rhombohedral CoNi2In4 (No. 166) by PBEsol -> volume 18.0 Å³ per atom
tetragonal Ir2Ni2GeSi (No. 99) by MACE-MPA-0 (machine-learned potential) -> formation energy -0.34 eV per atom
LaRuPb (P4/nmm) by PET-MAD-S 1.6 (machine-learned potential) -> lowest optical phonon at the zone centre (negative if imaginary) 54.98 cm⁻¹
tetragonal FePt6Ni (No. 123), +2% biaxial strain in the (001) plane by PBEsol+DMFT -> largest lasting moment of a d shell in the paramagnet 2.912 μB, largest instantaneous moment of a d shell 3.058 μB
MnFeGe (P63/mmc), at 9 GPa by OFR2 -> magnetic moment 0.91 μB per atom
LaMn2SiN (Cmcm), +1.5% uniaxial strain along [100] by r²SCAN -> magnetic moment 0.00 μB per atom
trigonal Ni9In2GaN3 (No. 164) by PET-OMat-S (machine-learned potential) -> bulk modulus 178 GPa
Cr11Si5 (Pm-3m) by MACE-MPA-0 (machine-learned potential) -> shear modulus (Hill average) 64.50 GPa, Young's modulus (Hill average) 174.2 GPa, elastic constant C11 257.8 GPa, elastic constant C12 162.4 GPa, elastic constant C44 78.95 GPa, Poisson's ratio (Hill average) 0.350
monoclinic HfSnS4 (No. 12), -3% biaxial strain in the (100) plane by HSE06+D3 -> calculated smallest direct gap 1.936 eV, energy relative to the unstrained cell 22.25 meV/atom, mean in-plane stress, positive in tension -5.245 GPa
rhombohedral SrLu2HfO6 (No. 148), on the lattice of SrLa2HfO6 by MACE-MPA-0+D3(BJ) (machine-learned potential) -> elastic constant C44 37.81 GPa, Poisson's ratio (Hill average) 0.235, longitudinal speed of sound in a polycrystal 4.462 km/s, transverse speed of sound in a polycrystal 2.626 km/s, elastic Debye temperature 344.3 K
orthorhombic UFeS3 (No. 63), +0.8% uniaxial strain along [001] by r²SCAN (remark: doubtful: the cell isn't fully relaxed) -> volume 19.2 Å³ per atom
tetragonal NbAu (No. 123) by r²SCAN -> formation energy -0.14 eV per atom